C12H16Cl2CuN8 in C2/c | r²SCAN+rVV10 | calculated bandgap: 2.05 eV
CrTeCl in P3m1 | r²SCAN+rVV10 | Cr 3d orbital occupancy per atom: 4.8 | occupied Cr 3d band centre relative to the VBM: -2.17 eV | Te 5s orbital occupancy per atom: 1.8 | occupied Te 5s band centre relative to the VBM: -10.97 eV | Te 5p orbital occupancy per atom: 4.3 | occupied Te 5p band centre relative to the VBM: -2.46 eV